Calculated properties

r²SCAN+rVV10 predicts that Yb(O₂)F₂ (No. 12) has a formation energy per atom of -2.70 eV/atom.

DFT-r2SCAN predicts that Bi6CdO4(PO4)4 (P-1) has a mean Bader basin volume V_Bader of Bi of 18.2 Å^3, a mean Bader basin volume V_Bader of Cd of 14.3 Å^3, a mean Bader basin volume V_Bader of P of 2.8 Å^3 and a mean Bader basin volume V_Bader of O of 14.1 Å^3.

DFT-r2SCAN gives La6Ag5Al (Cmmm) a stiffness coefficient c11 of 76.6 GPa, a stiffness coefficient c12 of 32.2 GPa, a stiffness coefficient c13 of 47.7 GPa, a stiffness coefficient c22 of 80.4 GPa, a stiffness coefficient c23 of 46.2 GPa and a stiffness coefficient c33 of 71.1 GPa.

DFT-r2SCAN gives LaYF₆ (No. 84) a NN Y–F separation of 2.19 Å and a NN La–F separation of 2.31 Å.